Simulation summary

Formula & Space group & Case & Method & Remark & Principal ⁷⁵As hyperfine value (smallest in size) [MHz] & Principal ⁷⁵As hyperfine value (middle in size) [MHz] & Principal ⁷⁵As hyperfine value (largest in size) [MHz] \\
\hline
zinc-blende gallium arsenide & F4̄3m, no. 216 & Fe interstitial (Feᵢ), charge +2, spin 2, about C3v symmetry, nucleus: As with 1 Fe at 2.48 Å and 4 Ga at 2.51 to 2.55 Å, 2.48 Å from the atom with the most spin, mean of 3 alike & HSE06 hybrid DFT & the isotropic part lacks core polarization; in a test radical the isotropic part was over 25% off the all-electron value & 0.94 & 7.47 & 18.1 \\